We ran RPA@r2SCAN on ordered Al0.75Ga0.25N in P-43m and found that its alloy formation enthalpy from the F-43m parent compounds AlN and GaN is -0.156 meV/atom.